Compound, Symmetry, System, Method, Remark, Result
CaZrNP, "R3m, #160", -, PBE, -, lattice parameter along the a axis 3.532 Å; c lattice constant 18.84 Å; ρ 4.314 g/cc; average distance from each atom to its closest neighbor 2.466 Å; shortest interatomic distance 2.311 Å
NbMo₅, -, "(100)-oriented film, ≈8-Å-thick layer, film plane {111} in the underlying cubic frame, outermost Mo exchanged for Ta", r²SCAN+SOC, -, electron work function 3.79 eV
AuS, -, "(10-10) film, about 10 Å thick, with Te for the outermost S", revPBE, -, calculated band gap Eg 0.00 eV
InGaSbAs, "R3m, #160", -, PBE+D3(BJ), -, calculated band gap Eg 0.00 eV
HfZr, "P6̄m2, #187", "(112̄0) face, 9.5 Å thick film", WC, doubtful, "near-Fermi-level density of states (DOS, window half-width ≈ 0.2 eV) 0.881 states/eV per atom"
TiGeSi, "P2₁/c, #14", "(010) face, 9.8 Å thick film", r²SCAN, -, "near-Fermi-level density of states (DOS, window half-width ≈ 0.2 eV) 0.548 states/eV per atom"
GaAlNAs, "P3m1, #156", with -1% equibiaxial strain parallel to (0001) in the ordered crystal's frame, PBEsol, -, "near-Fermi-level density of states (DOS, window half-width ≈ 0.4 eV) 0.154 states/eV per atom"
Sn₃GeSi₂N₈, "Pm, #6", -, PBEsol, -, atomic volume 13.4 Å3/atom
InGa₂As₃, "P3m1, #156", "(112̄0) face, 4.2 Å thick film", PBE, -, specific surface energy 0.39 J m⁻²
BiSbSe₂Te, "R3m, #160", -, PET-OMat-S+D3(BJ) (machine-learned potential), -, atomic volume 29.1 Å3/atom
Mg₃Zn₂O₅, "C2/m, #12", "(100) face, 8.7 Å thick film", PBEsol, -, EA 4.07 eV
SiS2, P21/c, "sheet, 3 layers", PBE+D3(BJ), -, average distance from each atom to its closest neighbor 2.139 Å; z_max − z_min of the atomic positions 15.23 Å; average spacing between neighboring layers 6.041 Å
ZrSeTe, "P3m1, #156", "2D sheet, 5L", PBE+D3(BJ), -, average distance from each atom to its closest neighbor 2.750 Å; z_max − z_min of the atomic positions 28.84 Å; average spacing between neighboring layers 6.352 Å
NbCrP, "Pnma, #62", "zirconium at the niobium position, x_Zr = 25%", r²SCAN, doubtful: the cell's symmetry or starting geometry may have kept it from a lower structure, "near-Fermi-level density of states (DOS, window half-width ≈ 0.4 eV) 0.530 states/eV per atom; spin polarisation near the Fermi level 17.62 %; total spin moment per cell 7.367 μ_B; largest on-site spin moment 2.040 μ_B"
monoclinic CoGe, C2/m, -, LDA, -, "near-Fermi-level density of states (DOS, window half-width ≈ 0.2 eV) 0.567 states/eV per atom"
MnP-type zirconium monotelluride, "Pnma, #62", "(100) face, 3.7 Å thick film", PBE, -, "near-Fermi-level density of states (DOS, window half-width ≈ 0.2 eV) 1.722 states/eV per atom"
LiTi3Se6, P-3m1, "neutral N interstitial, 30-atom cell", rev-vdW-DF2, doubtful, "near-Fermi-level density of states (DOS, window half-width ≈ 0.4 eV) 0.328 states/eV per atom"
YScInN₃, "Imm2, #44", "(010) face, 9.4 Å thick film", HSE03, -, calculated minimum direct band gap 2.345 eV
zirconium diselenide, "P2₁/c, #14", -, r²SCAN+D3(BJ), -, atomic volume 23.2 Å3/atom
RuNiGeSi, Pmn21, -, SevenNet-l3i5 (machine-learned potential), without LO-TO splitting, highest-frequency Γ mode without LO–TO splitting 421 cm^-1
PbSnO₂, "Pmma, #51", "2D sheet, 1 ML", r²SCAN+rVV10, -, cleavage energy 0.40 J m⁻²
MgAl2S2Se2, I41md, "neutral Al interstitial, 28-atom cell, from the pure elements", PBE, doubtful: it includes the strain energy of another functional's geometry, ΔEf 3.05 eV
Ca2Cd2SbAsI2, Fmm2, -, PBE, -, atomic volume 42.4 Å3/atom
HfSn₃O₈, "C222, #21", "antimony at the tin position (site 2 of 2), 1 in every 12 substituted", r²SCAN+rVV10, doubtful: it includes the strain energy of another functional's geometry, substitution energy 2.15 eV